First-principles data

At the r²SCANh level, La8 O32 Pt1 Ta6 U1 [P1, #1] shows a calculated band gap of 2.3 eV. At the r²SCAN+rVV10 level, rhombohedral KNbO3 [R3m] (remark: no self-trapped carrier was found) shows an electron self-trapping energy of 0.00 eV.